Calculations on the neutral potassium self-interstitial in CsKSeF6 (P312) (cell size N_atoms = 27) with MS-PBEl yield a net spin moment of the cell of 1 μB and a largest spin moment on one atom of 0.182 μB.

Calculations on a neutral Ca vacancy in CaMoSiO5 (C2/c) (32-atom cell) with GGA-PBEsol (remark: doubtful) yield a net spin moment of the cell of 6 μB.

With AK13, we obtain for a substitutional arsenic impurity at the oxygen site (5-fold site) in Sr2ZrO4 (Pbam) (1 out of 16) a net spin moment of the cell of 1.008 μB and a largest spin moment on one atom of 0.399 μB.

Calculations on a neutral fluorine vacancy (site 2 of 3) in KFeAgF6 (C2) (cell size N_atoms = 27) with TASK yield a net spin moment of the cell of 13 μB and a largest spin moment on one atom of 4.351 μB.

With r2SCAN+D3(BJ)-ATM, we obtain for a substitutional zinc impurity at the phosphorus site in a sheet of AgP2VS6 (1 out of 4) (remark: not the ground state) a net spin moment of the cell of 3 μB and a largest spin moment on one atom of 1.799 μB.

Calculations on a substitutional antimony impurity at the tin site in SnZrCl6 (R-3) (1 out of 4) with BEEF-vdW yield a net spin moment of the cell of 0.998 μB and a largest spin moment on one atom of 0.205 μB.

With LDA, we obtain for a substitutional zinc impurity at the carbon site (2-fold site) in α-Mg2C3 (1 out of 24) (remark: doubtful: the moment doesn't fit the electron count, so bands are partly filled on this k-mesh) a net spin moment of the cell of 1.391 μB and a largest spin moment on one atom of 0.152 μB.

Calculations on a substitutional nitrogen impurity at the sulfur site (site 2 of 3) in gamma-Li3PS4 (1 out of 16) with r2SCAN+D3(BJ)-ATM yield a net spin moment of the cell of 1 μB and a largest spin moment on one atom of 0.458 μB.

Calculations on a substitutional gold impurity at the germanium site in scheelite HfGeO4 (1 out of 4) with rev-vdW-DF2 yield a net spin moment of the cell of 0.999 μB and a largest spin moment on one atom of 0.336 μB.

Calculations on a substitutional hafnium impurity at the magnesium site in chalcopyrite MgGeP2 (1 out of 8) with HLE16 (remark: doubtful) yield a net spin moment of the cell of 2 μB and a largest spin moment on one atom of 1.090 μB.

Calculations on a neutral nickel vacancy in Sr4NiO6 (R-3c) (cell size N_atoms = 44) with PBEsol+U yield a net spin moment of the cell of 4 μB and a largest spin moment on one atom of 0.430 μB.

Calculations on a substitutional vanadium impurity at the cadmium site in stannite Cu2CdSiTe4 (1 out of 4) with GGA-PBEsol yield a net spin moment of the cell of 3 μB and a largest spin moment on one atom of 2.502 μB.